[Ge(C9H6NO)(OH)3](aq) (trigonal bipyramidal, singlet, ligand bound by 1 phenolic O and 1 ring N; ligand, in any protonation state: 8-hydroxyquinolinate) was studied in ωB97M-V/SMD//B3LYP-D4 with no outer waters, where its Wiberg bond order from Ge to the ligand's phenolic O equals 0.60, its Wiberg bond order of the Ge–N(ring) bond equals 0.42, its minimum germanium–hydroxide Wiberg bond index equals 0.67 and its highest Wiberg bond index (WBI) between Ge and a hydroxide ligand equals 0.73.